Simulation summary

4H-SiC, complex formed by a vanadium-for-Si substitution and a C self-interstitial, 4H polytype, charge +1, spin 1, on the quasi-cubic site of Si, about C3v symmetry, nucleus: V with 5 C at 1.75 to 2.24 Å and 3 Si at 2.58 Å, part of the defect and with the most spin; r²SCAN on HSE06 geometries (remark: not checked against measurements; the ground state is unsure); quadrupole coupling eQVzz/h of ⁵¹V 7.85 MHz
α-Al₂O₃ [R3̄c, #167], vanadium-for-Al substitution, charge +1, spin 1/2, about C1 symmetry, nucleus: V with 6 O at 1.80 to 2.00 Å, part of the defect and with the most spin; r²SCAN on HSE06 geometries (remark: not checked against measurements); quadrupole coupling eQVzz/h of ⁵¹V -8.27 MHz
β-Si₃N₄ [P6₃/m, #176], vanadium-for-Si substitution, charge -1, spin 1, about Cs symmetry, nucleus: V with 4 N at 1.88 to 1.94 Å, part of the defect and with the most spin; DD-PBE0 on HSE06 geometries (remark: not checked against measurements); quadrupole coupling eQVzz/h of ⁵¹V 1.94 MHz
tetragonal SrTiO3 [I4/mcm], vanadium (V, which isn't a vacancy) on Ti's site, charge 0, spin 1/2, about C1 symmetry, nucleus: V with 6 O at 1.75 to 2.02 Å, part of the defect and with the most spin; PBEsol on HSE06 geometries (remark: not checked against measurements; some of the distortion may be the host's own); quadrupole coupling eQVzz/h of ⁵¹V -2.24 MHz
Si-I, complex formed by substitutional Au and vanadium in an interstitial position, charge +2, spin 1, about C2v symmetry, nucleus: V with 9 Si at 2.45 to 2.77 Å and 1 Au at 2.75 Å, part of the defect and with the most spin; PBEsol on HSE06 geometries (remark: not checked against measurements); quadrupole coupling eQVzz/h of ⁵¹V 3.07 MHz